DFT results

At the optB88-vdW level, Ba3Br5Cl in Amm2 shows a mixing energy relative to BaBr2 and BaCl2 in the P-62m structure of 22.21 meV/atom.